Calculated properties

Y2HfGa2 in P4/mbm
functional: DFT-LDA
remark: doubtful
electronic density of states near the Fermi level (within about 0.2 eV): 0.829 states/eV per atom